{"formula": "ordered TiS1.5Se0.5", "sg": "P-3m1, no. 164", "xc": "PBE+D3(BJ)", "volume [Å³/atom]": 18.6}